At the PBEsol level, neutral antisite iridium on the gallium sublattice (Ir_Ga) in CoGa₂Ir (space group Fm-3m) (relative to the pure elements, supercell of 32 atoms) shows a formation enthalpy of 2.0 eV.
At the HSE06 level, the (11-20) surface of SrCaAu2Ga2 (space group P-3m1) (6.8 Å film) shows an E_vac − E_F of 3.3 eV.